rev-vdW-DF2 predicts that a bilayer of PtSSe (Se-Pt-S from the bottom) on GaS sliding from AbbA BaC to AbbA CbA stacking (sites lettered from the bottom, anions in capitals, strained to a common lattice) (remark: not checked against measurements) has an a-axis lattice constant of 3.614 Å, an electrostatic potential step change (top − bottom, in vacuum) of -66.1 mV and a half the magnitude of the change in 2D out-of-plane polarization on switching of 0.293 pC/m.
PBE0-D3(BJ)/SMD//B3LYP-D4 gives the oxidative attack of H2O2 on the Si–Ge bond of the SiH2(GeH3)–GeH3 cluster model of SiGe in water (+2 explicit H2O, 1 M etchant, 1-step oxidation, alternative to the lowest route found) (remark: this method missed its lab check; ωB97M-V's barriers for Ge and SiGe are far above those from measured etch rates) a largest free energy barrier at 25 °C measured from the reactants or any preceding minimum of 124.4 kJ mol⁻¹.
r2SCAN molecular dynamics predicts that a primary Ga recoil in gallium antimonide [F-43m, cubic] (E_PKA = 13.1 eV, single run, coordination 4 Sb, 144-atom box, 0 K, recoil angle ≈3° to [100] and 53° to a PKA-to-neighbor bond vector, impact parameter b = 2.0 Å for Sb 4.7 Å ahead) has a PKA displacement at t = 59.17 fs of 2.97 Å, a PKA displacement at t = 89.15 fs of 4.06 Å, a PKA displacement at t = 132.81 fs of 4.46 Å, a PKA displacement at t = 198.34 fs of 4.49 Å, a PKA displacement at t = 295.84 fs of 4.97 Å and a PKA displacement at t = 438.34 fs of 5.19 Å.
DFT-r2SCAN predicts that an O atom (bonded to 3 In; 2.54 Å from the defect) at an O vacancy holding two H (charge +2; as one H on metal and a hydroxyl; the missing O was bonded to 3 In; nearest metals In at 1.9 Å, In at 2.2 Å, In at 2.7 Å, In at 3.1 Å and In at 3.3 Å) in amorphous In-Zn oxide (In:Zn = 5:1) (remark: not checked against measurements; a learned potential made the glass; without the cell's charged background, about 0.2 eV higher per unit of positive charge; with the core hole its sign may differ) has an initial-state O 1s core-level binding energy shift relative to the O average in the defect-free film of -0.46 eV and a defect-induced initial-state shift in the O 1s binding energy of the same atom of 0.17 eV.